{"compound": "Al2Si2O7", "space_group": "P2_1/m, No. 11", "method": "EV93", "average electron effective mass [m0]": 0.45}
{"compound": "LiMgFeO3", "space_group": "Imm2, No. 44", "method": "SCAN", "average electron effective mass [m0]": 3.22}